formula, space group, system, functional, result
monoclinic Cu2ZrSe3, #12, -, PBEsol, frequency of the lowest Γ-point optical mode (negative values denote imaginary frequencies) 43.33 cm⁻¹; directionally averaged lattice thermal conductivity κL at 300 K 2.029 W/m-K; average κL at 300 K (isotopically pure) 2.035 W/m-K
Ga3Al3P4As2, P3m1, -, PBEsol, frequency of the lowest Γ-point optical mode (negative values denote imaginary frequencies) 47.65 cm⁻¹; directionally averaged lattice thermal conductivity κL at 300 K 36.17 W/m-K; κph(300 K) perpendicular to the c axis 42.10 W/m-K; average κL at 300 K (isotopically pure) 36.90 W/m-K
L12 ZrRh3, Pm-3m, -, r2SCAN, frequency of the lowest Γ-point optical mode (negative values denote imaginary frequencies) 153.0 cm⁻¹; λep 0.426; electronic mean free path at T = 300 K 7.309 nm
tetragonal BaPdGe3, #107, pressurized to 2 GPa, HSE06, frequency of the lowest Γ-point optical mode (negative values denote imaginary frequencies) 101.0 cm⁻¹
monoclinic VPtGe, #11, biaxially strained by +3% in the (100) plane, r2SCAN, frequency of the lowest Γ-point optical mode (negative values denote imaginary frequencies) 81.78 cm⁻¹
MgScTiCSn, Pmmm, +2.25% uniaxial strain along [010], PBEsol, frequency of the lowest Γ-point optical mode (negative values denote imaginary frequencies) 122.8 cm⁻¹
In3Ga2PAs4, Imm2, -, PET-OMat-S (machine-learned potential), frequency of the lowest Γ-point optical mode (negative values denote imaginary frequencies) 45.40 cm⁻¹
cubic perovskite BaFeO3, -, -, PET-OMat-S (machine-learned potential), frequency of the lowest Γ-point optical mode (negative values denote imaginary frequencies) 166.5 cm⁻¹